When C20H20Cl4CuN14 in P-1 is calculated with r2SCAN+rVV10 shifted to the HSE06 gap, the static refractive index n(0) is 1.75, the electronic dielectric constant is 3.06, the optical constant n at 589 nm is 1.79, the static electronic birefringence is 0.145, the 589 nm birefringence is 0.163 and the ν_d is 22.
We ran r2SCAN+rVV10 shifted to the HSE06 gap on ordered Rb0.5Na0.5InBr3 in R3 and found that its static refractive index n(0) is 2.02, its electronic dielectric constant is 4.06, its optical constant n at 589 nm is 2.33, its static electronic birefringence is 0.066, its 589 nm birefringence is 0.215 and its direct absorption onset at α = 1 μm⁻¹ is 2.37 eV.
When Sr2SnS4 in P21/c is calculated with r2SCAN+rVV10 shifted to the HSE06 gap, the static refractive index n(0) is 2.27, the electronic dielectric constant is 5.13, the optical constant n at 589 nm is 2.38, the static electronic birefringence is 0.049, the 589 nm birefringence is 0.056 and the ν_d is 14.
When ZrAs8O18 in C2/c is calculated with r2SCAN shifted to the HSE06 gap, the static refractive index n(0) is 1.87, the electronic dielectric constant is 3.49, the optical constant n at 589 nm is 1.90, the static electronic birefringence is 0.052, the 589 nm birefringence is 0.057 and the ν_d is 37.
We ran r2SCAN+U shifted to the HSE06 gap on NaGd2WO6 in C2/m and found that its static refractive index n(0) is 2.14, its electronic dielectric constant is 4.58, its optical constant n at 589 nm is 2.24, its static electronic birefringence is 0.088, its 589 nm birefringence is 0.103 and its direct absorption onset at α = 1 μm⁻¹ is 2.44 eV.
When ordered Na0.5Li0.5GeBr3 in C2/c is calculated with r2SCAN+rVV10 shifted to the HSE06 gap, the static refractive index n(0) is 2.05, the electronic dielectric constant is 4.20, the optical constant n at 589 nm is 2.14, the static electronic birefringence is 0.056, the 589 nm birefringence is 0.068 and the ν_d is 16.
We ran r2SCAN+rVV10 shifted to the HSE06 gap on PaOCl in R-3m and found that its static refractive index n(0) is 3.34, its electronic dielectric constant is 11.2, its optical constant n at 589 nm is 2.73, its static electronic birefringence is 0.631, its 589 nm birefringence is 0.723 and its direct absorption onset at α = 1 μm⁻¹ is 1.22 eV.
When BaSn2F11 in Cmmm is calculated with r2SCAN shifted to the HSE06 gap, the static refractive index n(0) is 1.38, the electronic dielectric constant is 1.90, the optical constant n at 589 nm is 1.39, the static electronic birefringence is 0.049, the 589 nm birefringence is 0.055 and the ν_d is 66.